PBEsol gives Li6Be3Si2Ge (No. 44) (remark: doubtful: the gap is so narrow that the bands may be inverted) an effective mass of electrons of 0.44 m₀.

HSEsol+SOC gives SnGeO3 (P21/c) an effective mass of electrons of 0.57 m₀.

r2SCAN predicts that a sheet of Hf4S4TeSe3 has an effective mass of electrons of 0.56 m₀.

r2SCAN predicts that Cs3IrF6 (C2/m) (remark: doubtful) has an effective mass of electrons of 1.85 m₀.

PBEsol predicts that PbBrI (No. 189) has an effective mass of electrons of 0.25 m₀.

r2SCAN+D4 gives Ba6Au3SbAs2 (No. 71) (remark: doubtful) an effective mass of electrons of 0.17 m₀.

PBEsol predicts that Rb6TeSe5 (No. 157) has an effective mass of electrons of 0.26 m₀.

PBEsol gives AlB2AsPSb (No. 8) (remark: doubtful) an effective mass of electrons of 0.38 m₀.

Measurements on TiO2 (anatase, I41/amd) find an electron mass of 1 m_e (single crystal). PBEsol gives TiO2 (C2/c) an effective mass of electrons of 1.41 m₀.

PBEsol predicts that SrBiVO5 (No. 2) has an effective mass of electrons of 2.27 m₀.

LDA predicts that YBiO2I2 (No. 99) has an effective mass of electrons of 0.24 m₀.

r2SCAN predicts that LaYSc2O6 (No. 31) has an effective mass of electrons of 1.84 m₀.

HSE06 predicts that Zn3Se2Te (No. 9) has an effective mass of electrons of 0.13 m₀.

LMBJ gives BaAl2O4 (barium aluminate) (No. 11) (remark: doubtful) an effective mass of electrons of 2.17 m₀.

LDA gives ordered Mg0.4Zn0.6S0.2Te0.8 (No. 160) an effective mass of electrons of 0.12 m₀.

HSE06 predicts that RbAgI2 (I-4m2) has an effective mass of electrons of 0.27 m₀.

mTASK predicts that CsIBrF (No. 139) has an effective mass of electrons of 0.51 m₀.

optB88-vdW gives an isolated sheet of ordered MoSe1.5Te0.5 (No. 12) (thickness 1 layer) an effective mass of electrons of 0.65 m₀.

r2SCAN gives BaMgAsH (No. 129) an effective mass of electrons of 0.59 m₀.

MS-B86bl predicts that KAsSeO6 (P312) has an effective mass of electrons of 0.63 m₀.

r2SCAN gives Si4AsN3O2 (P1) an effective mass of electrons of 0.60 m₀.

SG4 gives Rb2TeSe2 (No. 36) an effective mass of electrons of 0.56 m₀.

r2SCAN predicts that Sb6S2Te7 (No. 12) (remark: doubtful: the gap is so narrow that the bands may be inverted) has an effective mass of electrons of 0.19 m₀.

r2SCAN+D3(BJ) predicts that InGaAl8P8Sb2 (C2) has an effective mass of electrons of 0.39 m₀.

TASK predicts that Ba2PN3 (Cmcm) has an effective mass of electrons of 0.51 m₀.

optPBE-vdW gives CsPdC2N2Br (No. 139) (remark: doubtful) an effective mass of electrons of 0.97 m₀.

HSEsol predicts that CdInGaGeN4 (I-4) has an effective mass of electrons of 0.16 m₀.

r2SCAN+rVV10 predicts that an isolated sheet of ordered Sn0.5Ge0.5Se0.625Te0.375 (No. 6) (2-layer) (remark: doubtful: the cells may differ in a second way, such as a distortion that only some of them made, so their differences needn't come from the stated change) has an effective mass of electrons of 0.32 m₀.

r2SCAN gives ordered Cs0.5K0.5NaSe (No. 11) an effective mass of electrons of 0.27 m₀.

HSE06 predicts that NaCuZnSnS4 (No. 82) has an effective mass of electrons of 0.23 m₀.

r2SCAN+D3(BJ) gives CuP2BiSe6 (No. 148) an effective mass of electrons of 0.21 m₀.

TASK predicts that an isolated sheet of SiC (silicon carbide) (No. 160) (thickness 1 layer) (remark: doubtful) has an effective mass of electrons of 0.69 m₀.